Computed values

BaUO2Br5F (P1) was studied in DFT (r2SCAN), where its differential Raman cross-section per unit volume of the most intense peak above 50 cm⁻¹ equals 367.5 10⁻⁹ per cm and steradian, its differential Raman cross-section per unit volume summed over all non-LO lines above 50 cm⁻¹ equals 3156.4 10⁻⁹ per cm and steradian, its integrated intensity of the strongest Raman peak relative to the total above 50 cm⁻¹ (LO modes excluded) equals 12 % and its maximum zone-center phonon frequency without the nonanalytic correction equals 856 cm-1.